Simulation summary

the reaction H2O* + O* → 2 OH* on Si-terminated Mo3Si(110) precovered with 11.8 O per nm², 1.35 nm² cell / RPBE//rev-vdW-DF2 (remark: the layer has a lower arrangement that the search missed; the surface itself rearranges; the layer rearranges into a higher form than its reference, and a lower one may exist; the top lies below the separated reactants or products) / change in transition-state energy from the clean surface, with both energies relative to the gas -0.04 eV
3C-SiC, point defect Ni_Si, 3C polytype, charge +1, spin 1/2, about C3v symmetry, nucleus: Si with 4 C at 1.88 to 1.89 Å, 3.07 Å from the atom with the most spin, mean of 3 alike / r²SCAN on HSE06 geometries (remark: the isotropic part lacks core polarization) / isotropic hyperfine constant a(²⁹Si) 14.4 MHz / axial spin-dipolar term b of the ²⁹Si A-tensor (A∥ = a_iso + 2b) -0.04 MHz
interstitial Si near the interface of HfO2/SiO2 on Si(001), 1.7 Å into the amorphous SiO2 from interface 2, the first interface of SiO2 with HfO2, bonded to 2 O at charge +2, bonded to 3 O + 1 Si at charge 0 / HISS (remark: one site in one model; one charge is only metastable; includes a wider rearrangement of the stack; the defect moves or rebonds away from this site; not converged with the cell's size; the same calculation in HSE06 missed its lab check) / energy of the +1/0 charge transition level above the valence-band maximum of silicon 1.95 eV
amorphous multicomponent oxide with In, Ga and Zn cations in a mole ratio of 1:4:1, O atom (bonded to 2 Ga; to 3 Ga without the defect; 2.44 Å from the defect) at an O vacancy holding one H (charge -1; as H on metal; the missing O was bonded to 3 Ga and 1 Zn; nearest metals Ga at 1.5 Å, Ga at 1.8 Å, Zn at 2.2 Å, Ga at 2.4 Å and Zn at 3.4 Å) / r2SCAN (remark: such values missed their lab check; a learned potential made the glass; it may ionize in a larger cell; metals trap two of the electrons, and in HSE06 such forms are almost never as stable as charge +1) / ¹⁷O C_Q -6.62 MHz / quadrupolar asymmetry parameter ηQ 0.56
Mn at the coincidence interface of Mo(110) with N-terminated wurtzite AlN(000-1), one solute atom per 0.84 nm², matched at 6:5 surface cells, rotated by 19.5°, AlN strained by 1.4% and -0.6% / RPBE (remark: the same calculation in r2SCAN missed its lab check; an idealized interface, with no sites tried inside the AlN) / Δ(2γ_int) per solute atom in the Rice-Wang model, solute on the Mo fracture surface (negative = embrittling) 0.07 eV
H3PO4-promoted hydrolysis of the Si-O linkage of Si(OH)F2-OH in water, associative attack at 1 molar etchant, with 3 more water molecules included explicitly / r²SCAN-D4/SMD//B3LYP-D4 (remark: this method missed its lab check; the change with temperature is unreliable) / log10(k_Eyring/s⁻¹) per bond at 80 °C with 1 mol/L etchant 6.4 / log10(k_Eyring/s⁻¹) per bond at 160 °C with 1 mol/L etchant 5.6
amorphous Ga-Zn oxide (Ga:Zn = 2:1), Ga atom (bonded to 4 O; 3.02 Å from the defect) at an O vacancy (charge +2; the missing O was bonded to 3 Ga; nearest metals Ga at 2.1 Å, Ga at 2.1 Å, Ga at 2.6 Å, Ga at 2.8 Å and Zn at 2.9 Å) / r2SCAN (remark: not checked against measurements; a learned potential made the glass; without the cell's charged background, about 0.2 eV higher per unit of positive charge; with the core hole its sign may differ) / Ga 1s binding energy shift in the initial-state approximation, relative to the Ga mean in the pristine film -0.41 eV / Ga 1s BE shift (initial state only, same atom, defective minus pristine) 0.01 eV
F at the Σ17 (530)[001] symmetric tilt grain boundary in bcc W, substituting for W, 1.14 solute atoms per nm² / PBEsol+SOC + Landauer transport (remark: the same calculation in r2SCAN missed its lab check on pure metals' clean boundaries; may not be converged) / RA_doped − RA_clean -0.060 fΩ m² / areal resistance 1.56 fΩ m² / average electron reflection coefficient 55.0 % / Landauer conductance per unit cross-sectional area 0.3514 ×10¹⁵ S/m²
the reaction HCl* → Cl* + H* on Si/Ti-terminated Ti5Si3(0001) / RPBE//rev-vdW-DF2 (remark: not checked against measurements; the program warned about an electronic state) / ΔrE for separately adsorbed species -3.33 eV
monoclinic Ga2O3, Fe_Ga-Mg_Ga, charge -1, spin 5/2, on the Ga site with 6 O at a mean 2.00 Å and the Ga site with 6 O at a mean 2.00 Å, about C1 symmetry, nucleus: Fe with 6 O at 1.89 to 2.17 Å, part of the defect and with the most spin / PBEsol on HSE06 geometries / ∫(ρ↑ − ρ↓) dV over the atom's Voronoi cell 4.040 electrons
gaseous Co(allyl)(CO), name: (allyl)(carbonyl)cobalt / binary-encounter-Bethe (BEB) theory on G0W0 levels//ωB97X-D3(BJ) (remark: not checked against measurements) / Maxwell-averaged electron ionisation rate coefficient ⟨σv⟩ at Te = 2 eV 7.9e-16 m³/s / Maxwell-averaged electron ionisation rate coefficient ⟨σv⟩ at Te = 3 eV 4.5e-15 m³/s / Maxwell-averaged electron ionisation rate coefficient ⟨σv⟩ at Te = 5 eV 2.3e-14 m³/s / Maxwell-averaged electron ionisation rate coefficient ⟨σv⟩ at Te = 10 eV 1.1e-13 m³/s
monoclinic HfO2 (No. 14), Y_Hf-Zr_Hf, charge +1, spin 1, about C1 symmetry, nucleus: Hf with 7 O at 2.08 to 2.15 Å, 2.15 Å from the atom with the most spin / DD-PBE0 on HSE06 geometries (remark: the isotropic part lacks core polarization) / ¹⁷⁷Hf Fermi contact hyperfine interaction -20.3 MHz / ¹⁷⁷Hf anisotropic hyperfine parameter b (A∥ = a + 2b) -0.18 MHz